DFT results

[HSE06] GeMgZn (space group P6₃/mmc): formation energy = -0.1 eV/atom
[PBEsol] Cd₃Hg₂SeTe₄ (space group R3m): formation energy = -0.3 eV/atom